Relaxed structures from a DFT study of interstitial H near the interface of HfO2 on Ge(001)

They can include metastable forms and reference structures, such as a clean host or a free molecule. Learned potentials proposed many of the starting structures, and made any amorphous part.

A periodic cell (Ge88H5Hf37O86, charge -1), relaxed in r2SCAN:
216
Lattice="11.3521 0 0 0 11.3521 0 -0.0988 -0.4446 27.7928" pbc="T T T"
Ge 11.066 8.847 0.401
Ge 0.412 2.487 0.479
Ge 8.191 5.541 0.518
Ge 5.887 7.971 0.488
Ge 8.742 0.036 0.646
Ge 2.709 0.068 0.593
Ge 5.155 3.256 0.662
Ge 3.35 5.032 0.663
Ge 9.844 7.064 1.655
Ge 7.097 9.821 1.704
Ge 4.236 1.396 1.936
Ge 1.504 4.118 1.95
Ge 1.312 9.923 1.932
Ge 10.109 1.431 2.036
Ge 6.971 4.124 2.044
Ge 4.24 6.919 1.954
Ge 11.312 5.635 3.142
Ge 2.785 8.437 3.248
Ge 8.5 8.439 3.237
Ge 5.685 11.238 3.201
Ge 8.529 2.769 3.354
Ge 2.81 2.695 3.453
Ge 5.671 5.62 3.471
Ge 0.015 11.276 3.482
Ge 7.103 1.271 4.69
Ge 9.936 4.258 4.706
Ge 1.375 6.994 4.658
Ge 4.249 9.854 4.673
Ge 4.239 4.153 4.808
Ge 7.109 7.074 4.779
Ge 9.886 9.817 4.758
Ge 1.421 1.326 4.889
Ge 5.701 2.712 6.138
Ge 2.792 5.601 6.131
Ge 11.317 8.372 6.13
Ge 11.322 2.805 6.177
Ge 8.533 5.65 6.176
Ge 5.659 8.476 6.164
Ge 2.871 11.234 6.199
Ge 8.463 11.232 6.164
Ge 9.88 1.344 7.549
Ge 7.099 4.173 7.547
Ge 1.398 9.792 7.542
Ge 4.296 1.324 7.597
Ge 1.416 4.205 7.593
Ge 4.214 7.021 7.551
Ge 9.896 7.057 7.65
Ge 7.117 9.81 7.633
Ge 0.013 -0.066 8.901
Ge 5.692 -0.109 9.003
Ge 2.881 2.791 8.982
Ge 8.502 2.776 9.001
Ge -0.021 5.596 8.997
Ge 5.662 5.603 8.954
Ge 2.782 8.392 9.007
Ge 8.672 8.613 9.146
Ge 1.432 1.344 10.305
Ge 7.122 7.054 10.283
Ge 7.073 1.355 10.411
Ge 4.266 4.218 10.444
Ge 9.961 4.167 10.43
Ge 4.232 9.817 10.373
Ge 1.364 6.98 10.47
Ge 10.288 10.198 10.829
Ge 2.8 -0.098 11.732
Ge 8.508 5.654 11.738
Ge 5.629 8.346 11.735
Ge 0.021 2.67 11.806
Ge 5.678 2.758 11.835
H 11.248 11.114 11.769
Ge 8.494 0.068 11.928
Ge 2.748 5.545 11.871
Ge 0.045 8.362 12.027
Ge 7.019 9.884 13.068
Ge 4.155 1.34 13.162
Ge 7.296 4.072 13.163
Ge 4.186 6.965 13.233
Ge 1.312 4.126 13.3
Ge 1.494 9.906 13.332
Ge 10.021 1.35 13.426
Ge 9.883 6.953 13.36
Ge 5.884 5.622 14.297
Ge 5.498 -0.2 14.446
Ge 8.181 8.345 14.534
Ge 10.815 5.078 14.565
Ge 3.185 8.735 14.633
Ge 2.616 2.527 14.668
Ge 9.141 3.273 14.656
O 6.752 7.205 14.709
Ge 0.255 0.069 14.886
O 4.4 9.974 15.276
O 1.478 1.326 15.527
H 6.315 0.478 15.565
O 5.819 5.187 16.021
H 11.283 5.361 15.979
O 3.523 2.838 16.116
O 2.579 8.445 16.238
O 7.977 8.792 16.252
O 10.875 10.783 16.327
O 8.752 2.986 16.381
O 2.971 5.623 16.355
O 8.438 5.909 16.68
Hf 6.553 7.096 16.854
O -0.018 7.907 17.026
O 4.927 8.026 17.237
O 4.29 0.52 17.328
Hf 1.807 6.897 17.431
O 8.043 0.486 17.474
O 5.766 3.005 17.492
Hf 7.477 4.162 17.478
Hf 3.963 4.395 17.533
O 2.051 10.637 17.542
Hf 3.984 9.78 17.562
Hf 2.394 1.304 17.688
Hf 6.167 1.078 17.941
O 0.231 5.648 17.944
Hf 0.217 9.711 18.029
O 2.177 3.325 18.1
Hf 8.142 9.81 18.141
Hf 9.796 6.717 18.203
O 6.078 10.255 18.19
O 5.815 5.594 18.37
Hf 9.698 1.557 18.474
O 7.586 7.688 18.524
O 0.469 1.209 18.559
O 9.83 8.622 18.85
O 9.829 10.902 18.818
O 2.786 5.67 18.889
O 1.851 8.326 18.897
O 8.01 2.696 18.995
O 10.433 3.471 18.974
O 8.299 5.236 18.978
Hf 0.881 4.258 19.287
O 3.932 9.886 19.581
O 2.856 1.12 19.737
O 5.729 0.956 19.846
O 4.225 3.751 19.855
Hf 6.757 6.421 19.933
O 0.545 10.211 20.06
O 7.734 10.175 20.121
O 10.198 6.147 20.186
Hf 9.037 4.003 20.474
O 5.943 8.15 20.506
Hf 0.973 0.857 20.64
O 10.059 1.364 20.592
Hf 5.731 10.228 20.573
O 1.239 2.872 20.826
Hf 3.385 5.428 20.842
Hf 2.401 9.097 20.75
Hf 4.405 2.075 20.873
Hf 9.575 10.392 20.933
O 1.225 5.444 21.006
O 7.819 5.414 21.342
O 3.329 7.354 21.328
O 5.345 5.774 21.478
O 10.44 3.909 21.913
Hf 10.97 6.751 21.931
O 9.535 8.579 21.897
O 4.164 9.542 22.041
O 2.008 10.843 21.977
O 8.047 3 22.069
O 0.891 8.323 22.135
O 5.426 0.316 22.21
O 8.362 0.134 22.345
O 10.893 -0.131 22.358
Hf 5.153 7.756 22.4
O 3.209 1.745 22.468
O 5.331 3.131 22.473
O 3.028 4.388 22.527
Hf 1.002 3.89 22.626
Hf 9.668 1.828 22.729
O 6.741 9.218 22.71
Hf 6.751 4.484 22.779
Hf 3.646 -0.125 23.287
O 0.352 2.049 23.392
O 9.533 6.441 23.35
O 6.77 6.701 23.372
Hf 0.595 9.884 23.446
O 0.636 5.723 23.523
Hf 8.379 8.208 23.631
Hf 6.811 -0.178 23.72
Hf 3.857 3.197 23.957
O 4.597 7.486 24.327
O 2.432 9.877 24.3
O 9.565 3.408 24.426
O 10.327 9.062 24.43
O 9.272 0.979 24.602
O 5.003 10.428 24.612
O 6.71 1.637 24.725
O 1.874 3.691 24.662
O 7.398 4.538 24.733
O 4.915 4.726 24.722
O 3.114 1.395 24.912
O 7.967 9.886 24.88
O 0.285 -0.138 25.13
Hf 9.384 5.384 25.061
Hf 1.139 1.721 25.237
Hf 6.091 6.31 25.288
Hf 1.459 5.734 25.437
O 8.131 7.003 25.461
Hf 8.251 2.456 25.619
Hf 3.683 8.882 25.552
Hf 9.708 10.635 25.58
O 2.184 7.533 25.678
O 11.012 5.739 26.164
O 11.19 2.475 26.644
O 5.24 7.818 26.642
O 8.639 4.12 26.949
O 2.632 4.961 26.894
H 0.279 8.055 26.872
O 8.495 0.602 26.973
H 5.531 2.427 27.039
O 3.39 9.956 27.23
O 1.576 0.891 27.57
O 6.698 6.056 27.597
O 9.849 9.787 27.569

A periodic cell (Ge88H5Hf37O86, charge -1), relaxed in r2SCAN:
216
Lattice="11.3521 0 0 0 11.3521 0 -0.0988 -0.4446 27.7928" pbc="T T T"
Ge 11.076 8.851 0.399
Ge 0.413 2.492 0.478
Ge 8.196 5.543 0.517
Ge 5.887 7.972 0.487
Ge 8.745 0.043 0.649
Ge 2.712 0.07 0.592
Ge 5.158 3.262 0.66
Ge 3.349 5.037 0.66
Ge 9.854 7.065 1.649
Ge 7.096 9.827 1.698
Ge 4.242 1.399 1.931
Ge 1.503 4.127 1.947
Ge 1.318 9.928 1.935
Ge 10.112 1.439 2.039
Ge 6.974 4.129 2.044
Ge 4.24 6.922 1.952
Ge 11.313 5.639 3.15
Ge 8.508 8.448 3.22
Ge 5.69 11.242 3.203
Ge 2.784 8.434 3.25
Ge 2.816 2.703 3.441
Ge 8.532 2.778 3.358
Ge 5.674 5.626 3.469
Ge 0.026 11.29 3.484
Ge 7.106 1.279 4.693
Ge 9.94 4.258 4.721
Ge 1.378 6.994 4.668
Ge 9.891 9.823 4.744
Ge 4.246 9.858 4.67
Ge 4.241 4.155 4.801
Ge 7.127 7.081 4.761
Ge 1.43 1.35 4.887
Ge 5.7 2.72 6.138
Ge 2.784 5.578 6.135
Ge 11.315 8.387 6.124
Ge 5.664 8.467 6.139
Ge 8.495 -0.097 6.156
Ge -0.011 2.823 6.199
Ge 8.536 5.662 6.179
Ge 2.873 11.25 6.189
Ge 7.104 4.177 7.545
Ge 4.219 7.013 7.517
Ge 1.393 9.815 7.523
Ge 4.299 1.326 7.595
Ge 9.902 1.354 7.57
Ge 1.383 4.247 7.643
Ge 7.084 9.866 7.587
Ge 9.982 6.991 7.651
Ge 5.628 5.576 8.944
Ge 2.827 8.441 8.929
Ge -0.024 -0.113 8.952
Ge 5.711 -0.072 9.027
Ge 2.842 2.761 8.962
Ge 8.536 2.813 9.003
Ge 8.523 8.455 8.99
Ge 0.155 5.759 9.156
Ge 1.404 1.313 10.331
Ge 7.071 7.002 10.328
Ge 7.133 1.375 10.41
Ge 4.246 4.155 10.435
Ge 10.023 4.215 10.388
Ge 4.244 9.839 10.351
Ge 9.909 9.886 10.474
Ge 1.659 7.32 10.774
Ge 2.793 -0.103 11.742
Ge 8.529 5.637 11.73
Ge 5.618 8.363 11.744
Ge 0.006 2.667 11.799
Ge 5.692 2.736 11.826
H 2.656 8.217 11.752
Ge 8.558 0.028 11.876
Ge 2.772 5.469 11.906
Ge 11.263 8.51 12.015
Ge 7.278 4.087 13.143
Ge 7.04 9.891 13.056
Ge 4.145 1.349 13.161
Ge 4.172 6.954 13.221
Ge 1.31 4.092 13.306
Ge 9.854 6.985 13.349
Ge 10.034 1.335 13.42
Ge 1.452 9.935 13.351
Ge 5.872 5.626 14.308
Ge 5.491 -0.201 14.425
Ge 10.811 5.087 14.527
Ge 8.165 8.346 14.545
Ge 9.116 3.282 14.605
Ge 3.158 8.72 14.617
Ge 2.61 2.524 14.688
O 6.739 7.212 14.722
Ge 0.259 0.08 14.919
O 4.375 9.975 15.238
H 6.298 0.463 15.56
O 1.466 1.343 15.563
O 5.847 5.173 16.032
H 11.259 5.351 15.95
O 3.531 2.839 16.126
O 2.573 8.446 16.233
O 8.717 2.996 16.324
O 7.97 8.799 16.261
O 2.985 5.624 16.361
O 10.858 10.808 16.359
O 8.446 5.919 16.677
Hf 6.552 7.096 16.861
O -0.014 7.906 17.019
O 4.927 8.035 17.222
O 4.296 0.52 17.327
Hf 1.809 6.894 17.428
O 8.055 0.479 17.477
O 5.765 3.005 17.505
Hf 7.477 4.161 17.459
Hf 3.967 4.391 17.545
Hf 3.986 9.785 17.548
O 2.052 10.635 17.539
Hf 2.399 1.302 17.702
Hf 6.178 1.079 17.943
O 0.233 5.639 17.926
Hf 0.218 9.706 18.038
O 2.178 3.322 18.108
Hf 8.145 9.806 18.149
Hf 9.801 6.709 18.19
O 6.08 10.256 18.196
O 5.805 5.602 18.376
Hf 9.708 1.542 18.484
O 7.584 7.687 18.53
O 0.476 1.198 18.575
O 9.832 8.613 18.838
O 9.828 10.893 18.846
O 2.781 5.667 18.894
O 1.841 8.316 18.9
O 8.017 2.688 18.978
O 10.437 3.463 18.965
O 8.296 5.229 18.969
Hf 0.88 4.262 19.288
O 3.926 9.875 19.569
O 2.863 1.116 19.748
O 5.732 0.957 19.846
O 4.229 3.751 19.86
Hf 6.759 6.419 19.933
O 0.558 10.208 20.063
O 7.728 10.169 20.13
O 10.205 6.133 20.176
Hf 9.039 3.999 20.464
O 5.943 8.148 20.509
O 10.061 1.368 20.601
Hf 5.722 10.226 20.561
Hf 0.976 0.855 20.651
Hf 2.399 9.093 20.748
O 1.241 2.873 20.825
Hf 3.387 5.427 20.845
Hf 4.411 2.074 20.879
Hf 9.565 10.392 20.95
O 1.227 5.444 21.009
O 7.826 5.412 21.338
O 3.33 7.351 21.331
O 5.348 5.772 21.481
O 10.44 3.913 21.909
Hf 10.967 6.744 21.927
O 9.533 8.573 21.899
O 4.167 9.543 22.035
O 2.009 10.838 21.981
O 8.048 2.998 22.061
O 0.889 8.317 22.134
O 5.426 0.315 22.209
O 10.895 -0.136 22.362
O 8.362 0.135 22.352
Hf 5.155 7.754 22.401
O 3.208 1.744 22.471
O 5.332 3.132 22.482
O 3.03 4.389 22.531
Hf 1.003 3.89 22.624
Hf 9.668 1.833 22.731
O 6.744 9.211 22.722
Hf 6.757 4.483 22.775
Hf 3.646 -0.127 23.285
O 0.354 2.046 23.387
O 9.532 6.437 23.351
O 6.769 6.694 23.374
Hf 0.597 9.877 23.447
O 0.633 5.722 23.522
Hf 8.38 8.204 23.638
Hf 6.807 -0.186 23.723
Hf 3.855 3.198 23.962
O 4.596 7.483 24.327
O 2.435 9.871 24.297
O 9.564 3.408 24.422
O 10.328 9.059 24.433
O 9.286 0.981 24.606
O 5.002 10.425 24.613
O 6.719 1.628 24.728
O 1.87 3.69 24.662
O 7.395 4.535 24.733
O 4.906 4.723 24.74
O 3.113 1.394 24.913
O 7.97 9.888 24.886
O 0.291 -0.144 25.132
Hf 9.383 5.383 25.062
Hf 1.137 1.719 25.234
Hf 6.087 6.305 25.289
Hf 1.456 5.734 25.435
O 8.131 7.001 25.463
Hf 8.257 2.451 25.621
Hf 3.682 8.879 25.552
Hf 9.713 10.635 25.583
O 2.181 7.533 25.677
O 11.011 5.739 26.165
O 11.189 2.473 26.641
O 5.24 7.817 26.641
O 8.642 4.12 26.948
O 2.632 4.961 26.89
H 0.285 8.07 26.864
O 8.501 0.606 26.975
H 5.537 2.434 27.037
O 3.388 9.956 27.228
O 1.575 0.893 27.574
O 6.7 6.058 27.599
O 9.854 9.791 27.575

A periodic cell (Ge88H5Hf37O86, charge -1), relaxed in r2SCAN:
216
Lattice="11.3521 0 0 0 11.3521 0 -0.0988 -0.4446 27.7928" pbc="T T T"
Ge 11.042 8.875 0.37
Ge 0.411 2.502 0.475
Ge 8.183 5.556 0.511
Ge 5.882 7.98 0.486
Ge 2.7 0.08 0.586
Ge 8.725 0.068 0.64
Ge 5.145 3.263 0.64
Ge 3.354 5.034 0.651
Ge 9.833 7.096 1.623
Ge 7.088 9.838 1.696
Ge 4.227 1.413 1.927
Ge 1.506 4.133 1.941
Ge 4.231 6.923 1.943
Ge 1.285 9.939 1.908
Ge 10.101 1.454 2.032
Ge 6.956 4.133 2.027
Ge 11.299 5.663 3.099
Ge 2.757 8.447 3.211
Ge 8.492 8.454 3.222
Ge 5.67 11.248 3.192
Ge 8.52 2.796 3.344
Ge 2.804 2.709 3.448
Ge 0.009 -0.055 3.474
Ge 5.659 5.625 3.461
Ge 1.369 6.997 4.642
Ge 4.2 9.865 4.632
Ge 7.094 1.288 4.677
Ge 9.933 4.306 4.668
Ge 9.877 9.833 4.744
Ge 4.231 4.162 4.809
Ge 7.092 7.09 4.76
Ge 1.41 1.351 4.889
Ge 8.47 -0.088 6.149
Ge 5.691 2.718 6.138
Ge 11.303 2.86 6.139
Ge 2.78 5.607 6.134
Ge 11.325 8.397 6.107
Ge 5.589 8.474 6.102
Ge 8.512 5.657 6.153
Ge 2.859 11.245 6.185
Ge 9.884 1.408 7.514
Ge 7.09 4.184 7.541
Ge 1.392 9.806 7.539
Ge 7.007 9.864 7.528
Ge 4.274 1.33 7.593
Ge 1.393 4.223 7.603
Ge 4.196 7.027 7.555
Ge 9.927 7.037 7.604
Ge 11.314 -0.043 8.845
Ge 8.445 8.486 8.919
Ge 5.677 -0.086 9.015
Ge 2.843 2.775 8.975
Ge 8.499 2.794 8.993
Ge -0.017 5.62 9.05
Ge 5.636 5.581 8.951
Ge 2.769 8.402 9.022
Ge 9.789 10.036 10.226
Ge 1.392 1.299 10.311
Ge 7.097 7 10.343
Ge 7.087 1.368 10.407
Ge 4.251 4.179 10.45
Ge 9.963 4.153 10.447
Ge 4.236 9.813 10.379
Ge 1.399 6.984 10.537
H 10.674 9.116 11.358
Ge 2.79 -0.12 11.742
Ge 8.544 0.023 11.807
Ge 0.03 2.648 11.816
Ge 5.675 2.74 11.824
Ge 8.582 5.664 11.803
Ge 5.629 8.349 11.761
Ge 2.759 5.519 11.892
Ge 0.279 8.165 12.358
Ge 7.092 9.867 13.045
Ge 7.304 4.044 13.15
Ge 4.175 1.304 13.174
Ge 4.197 6.935 13.244
Ge 1.324 4.098 13.318
Ge 10.038 1.261 13.386
Ge 1.607 9.894 13.439
Ge 9.963 6.864 13.543
Ge 5.915 5.604 14.301
Ge 5.578 -0.205 14.444
Ge 9.101 3.161 14.647
Ge 10.811 4.911 14.646
Ge 8.22 8.321 14.558
Ge 2.634 2.499 14.671
O 6.773 7.197 14.708
Ge 3.309 8.726 14.671
Ge 0.278 0.037 14.907
O 4.545 9.943 15.323
H 6.38 0.519 15.545
O 1.465 1.324 15.532
O 5.844 5.175 16.025
O 3.52 2.819 16.131
H 11.287 5.111 16.072
O 2.644 8.454 16.256
O 7.971 8.792 16.26
O 10.869 10.784 16.346
O 8.705 2.923 16.377
O 2.992 5.618 16.359
O 8.457 5.894 16.68
Hf 6.565 7.089 16.86
O 0.024 7.908 17.006
O 4.308 0.519 17.339
O 4.947 8.007 17.285
Hf 1.833 6.903 17.43
O 8.058 0.467 17.488
O 5.765 2.999 17.505
Hf 7.478 4.151 17.48
Hf 3.968 4.384 17.546
O 2.067 10.635 17.537
Hf 4.012 9.777 17.58
Hf 2.408 1.299 17.695
O 0.251 5.653 17.948
Hf 6.184 1.074 17.955
Hf 0.235 9.703 18.038
O 2.18 3.322 18.109
Hf 9.81 6.699 18.2
Hf 8.155 9.8 18.154
O 6.09 10.252 18.206
O 5.829 5.579 18.375
Hf 9.706 1.545 18.48
O 7.599 7.676 18.53
O 0.477 1.2 18.565
O 9.846 8.608 18.813
O 9.837 10.893 18.846
O 2.797 5.668 18.893
O 1.864 8.325 18.903
O 8.013 2.685 18.998
O 10.438 3.469 18.965
O 8.307 5.227 18.977
Hf 0.885 4.257 19.293
O 3.94 9.891 19.596
O 2.864 1.12 19.742
O 5.741 0.953 19.858
O 4.23 3.749 19.86
Hf 6.763 6.417 19.935
O 0.565 10.208 20.065
O 7.74 10.159 20.132
O 10.205 6.147 20.185
Hf 9.04 3.996 20.473
O 5.946 8.145 20.51
Hf 0.98 0.856 20.642
O 10.062 1.373 20.598
Hf 5.74 10.226 20.587
O 1.242 2.872 20.83
Hf 3.391 5.429 20.846
Hf 2.406 9.099 20.76
Hf 4.413 2.074 20.88
O 1.23 5.445 21.008
Hf 9.568 10.411 20.956
O 7.828 5.414 21.342
O 3.333 7.352 21.334
O 5.351 5.772 21.482
O 10.444 3.908 21.913
Hf 10.973 6.757 21.933
O 9.54 8.587 21.899
O 2.011 10.847 21.985
O 8.048 3.003 22.07
O 0.896 8.327 22.146
O 4.165 9.542 22.054
O 5.425 0.322 22.217
O 8.361 0.143 22.346
O 10.899 -0.118 22.366
Hf 5.155 7.756 22.403
O 3.21 1.751 22.472
O 5.334 3.137 22.476
O 3.033 4.392 22.531
Hf 1.008 3.893 22.63
Hf 9.675 1.845 22.735
O 6.742 9.228 22.707
Hf 6.753 4.49 22.778
Hf 3.646 -0.117 23.294
O 0.352 2.059 23.403
O 9.535 6.45 23.351
O 6.772 6.706 23.373
O 0.634 5.726 23.521
Hf 0.596 9.892 23.454
Hf 8.379 8.216 23.633
Hf 6.808 -0.167 23.729
Hf 3.863 3.202 23.963
O 4.598 7.492 24.329
O 2.429 9.894 24.311
O 9.563 3.419 24.425
O 10.322 9.077 24.432
O 9.251 0.994 24.597
O 5.005 10.435 24.617
O 6.69 1.652 24.724
O 1.879 3.699 24.665
O 7.396 4.542 24.735
O 4.915 4.734 24.728
O 3.121 1.403 24.916
O 7.96 9.893 24.882
O 0.276 -0.123 25.132
Hf 9.387 5.393 25.063
Hf 1.144 1.73 25.246
Hf 6.089 6.318 25.291
Hf 1.459 5.745 25.435
O 8.132 7.011 25.46
Hf 8.233 2.477 25.613
Hf 3.684 8.891 25.554
Hf 9.699 10.655 25.576
O 2.18 7.546 25.67
O 11.014 5.752 26.164
O 11.193 2.497 26.641
O 5.238 7.832 26.64
H 0.256 8.093 26.839
O 8.64 4.134 26.945
O 2.633 4.979 26.887
O 8.478 0.632 26.967
H 5.519 2.427 27.019
O 3.389 9.964 27.232
O 1.57 0.903 27.558
O 6.688 6.066 27.585
O 9.829 9.822 27.558

A periodic cell (Ge88H5Hf37O86, charge -1), relaxed in r2SCAN:
216
Lattice="11.3521 0 0 0 11.3521 0 -0.0988 -0.4446 27.7928" pbc="T T T"
Ge 11.076 8.848 0.408
Ge 0.418 2.489 0.484
Ge 8.196 5.542 0.525
Ge 5.891 7.973 0.493
Ge 8.752 0.035 0.648
Ge 2.715 0.069 0.601
Ge 5.157 3.256 0.667
Ge 3.353 5.034 0.664
Ge 9.85 7.066 1.661
Ge 7.106 9.823 1.704
Ge 4.242 1.398 1.946
Ge 1.317 9.926 1.943
Ge 10.115 1.428 2.04
Ge 1.507 4.125 1.953
Ge 6.972 4.125 2.05
Ge 4.241 6.92 1.956
Ge 11.317 5.639 3.151
Ge 8.506 8.443 3.241
Ge 5.7 11.239 3.204
Ge 2.786 8.434 3.256
Ge 8.528 2.76 3.353
Ge 2.813 2.703 3.457
Ge 5.668 5.621 3.475
Ge 0.024 11.284 3.494
Ge 7.107 1.272 4.707
Ge 9.94 4.243 4.696
Ge 1.376 6.997 4.675
Ge 4.258 9.856 4.664
Ge 4.24 4.154 4.819
Ge 7.116 7.071 4.775
Ge 9.895 9.817 4.764
Ge 1.435 1.334 4.899
Ge 2.792 5.597 6.149
Ge -0.016 8.397 6.148
Ge 5.698 2.713 6.154
Ge 11.328 2.813 6.185
Ge 8.532 5.624 6.155
Ge 5.649 8.463 6.154
Ge 2.896 11.237 6.192
Ge 8.491 11.247 6.176
Ge 1.424 9.829 7.548
Ge 4.294 1.327 7.617
Ge 9.879 1.382 7.575
Ge 1.412 4.207 7.62
Ge 7.098 4.173 7.555
Ge 4.212 7.022 7.564
Ge 9.923 7.007 7.609
Ge 7.047 9.875 7.603
Ge 0.013 -0.039 8.905
Ge 2.857 2.77 9.005
Ge 8.481 2.782 9.026
Ge -0.01 5.603 9.04
Ge 5.632 5.571 8.955
Ge 2.786 8.407 9.008
Ge 8.454 8.423 8.974
Ge 5.694 -0.065 9.059
H 11.238 8.522 9.306
Ge 10.272 9.54 10.194
Ge 1.401 1.331 10.356
Ge 9.969 4.15 10.446
Ge 7.051 6.991 10.361
Ge 4.234 9.816 10.384
Ge 7.158 1.31 10.486
Ge 4.264 4.179 10.467
Ge 1.365 7.025 10.492
Ge 8.737 -0.11 11.743
Ge 2.796 -0.102 11.753
Ge 5.708 2.733 11.847
Ge 8.543 5.654 11.774
Ge 5.634 8.382 11.788
Ge 0.014 2.659 11.857
Ge 2.753 5.54 11.86
Ge 0.048 8.406 12.078
Ge 7.092 9.948 13.026
Ge 4.158 1.343 13.174
Ge 7.296 4.078 13.177
Ge 4.18 6.959 13.232
Ge 1.328 4.135 13.309
Ge 9.976 1.305 13.42
Ge 9.887 6.985 13.411
Ge 1.486 9.939 13.379
Ge 5.883 5.633 14.308
Ge 5.521 -0.204 14.425
Ge 8.157 8.375 14.535
Ge 10.823 5.075 14.57
Ge 3.19 8.729 14.633
Ge 2.622 2.537 14.679
Ge 9.145 3.26 14.654
O 6.744 7.218 14.721
Ge 0.239 0.109 14.903
O 4.414 9.966 15.254
O 1.476 1.347 15.546
H 6.314 0.479 15.56
O 5.822 5.194 16.032
H 11.289 5.33 15.99
O 3.535 2.848 16.124
O 2.583 8.456 16.24
O 7.967 8.805 16.26
O 10.872 10.807 16.346
O 8.764 2.988 16.385
O 2.977 5.633 16.36
O 8.441 5.916 16.684
Hf 6.556 7.105 16.863
O -0.014 7.917 17.027
O 4.927 8.031 17.243
O 4.295 0.524 17.323
Hf 1.811 6.905 17.434
O 8.047 0.491 17.476
O 5.775 3.012 17.498
Hf 7.486 4.168 17.478
Hf 3.97 4.404 17.538
O 2.055 10.644 17.544
Hf 3.988 9.787 17.558
Hf 2.399 1.311 17.694
Hf 6.17 1.083 17.939
O 0.235 5.657 17.947
Hf 0.22 9.721 18.034
O 2.182 3.332 18.103
Hf 8.146 9.818 18.147
Hf 9.801 6.725 18.204
O 6.081 10.261 18.197
O 5.819 5.601 18.379
Hf 9.704 1.564 18.472
O 7.594 7.694 18.531
O 0.476 1.215 18.567
O 9.835 8.631 18.85
O 9.83 10.912 18.83
O 2.789 5.678 18.893
O 1.851 8.331 18.901
O 8.02 2.701 18.999
O 10.441 3.478 18.976
O 8.305 5.241 18.981
Hf 0.887 4.266 19.29
O 3.932 9.89 19.578
O 2.862 1.127 19.742
O 5.731 0.964 19.845
O 4.23 3.759 19.858
Hf 6.764 6.426 19.938
O 0.551 10.219 20.064
O 7.736 10.181 20.128
O 10.202 6.156 20.187
Hf 9.043 4.007 20.476
O 5.948 8.156 20.511
Hf 0.976 0.865 20.645
O 10.069 1.375 20.6
Hf 5.731 10.235 20.568
O 1.246 2.881 20.829
Hf 3.391 5.436 20.845
Hf 2.404 9.103 20.751
Hf 4.41 2.082 20.875
Hf 9.577 10.4 20.939
O 1.23 5.452 21.01
O 7.825 5.417 21.346
O 3.334 7.361 21.332
O 5.35 5.781 21.484
O 10.446 3.921 21.916
Hf 10.974 6.757 21.933
O 9.539 8.585 21.901
O 4.17 9.55 22.04
O 2.012 10.848 21.98
O 8.054 3.005 22.073
O 0.896 8.329 22.137
O 5.432 0.322 22.212
O 10.898 -0.127 22.364
O 8.368 0.142 22.351
Hf 5.159 7.763 22.403
O 3.215 1.751 22.472
O 5.336 3.137 22.477
O 3.034 4.395 22.53
Hf 1.007 3.899 22.628
Hf 9.674 1.835 22.732
O 6.748 9.221 22.72
Hf 6.756 4.489 22.783
Hf 3.652 -0.12 23.287
O 0.359 2.054 23.391
O 9.538 6.447 23.355
O 6.775 6.705 23.377
Hf 0.601 9.888 23.448
O 0.641 5.732 23.527
Hf 8.385 8.214 23.637
Hf 6.815 -0.175 23.723
Hf 3.861 3.203 23.959
O 4.603 7.493 24.331
O 2.44 9.88 24.301
O 9.574 3.416 24.431
O 10.335 9.066 24.435
O 9.286 0.986 24.608
O 5.008 10.434 24.616
O 6.722 1.639 24.73
O 1.877 3.698 24.664
O 7.404 4.542 24.739
O 4.921 4.731 24.724
O 3.118 1.402 24.915
O 7.975 9.894 24.884
O 0.295 -0.134 25.134
Hf 9.39 5.391 25.064
Hf 1.143 1.727 25.236
Hf 6.096 6.315 25.291
Hf 1.463 5.74 25.44
O 8.135 7.008 25.466
Hf 8.261 2.461 25.623
Hf 3.689 8.888 25.555
Hf 9.717 10.641 25.584
O 2.19 7.538 25.683
O 11.018 5.744 26.169
O 11.197 2.476 26.649
O 5.246 7.822 26.647
O 2.639 4.963 26.894
H 0.295 8.056 26.881
O 8.506 0.603 26.979
H 5.534 2.424 27.045
O 8.647 4.122 26.957
O 3.395 9.959 27.237
O 1.581 0.892 27.582
O 6.704 6.059 27.604
O 9.859 9.786 27.572
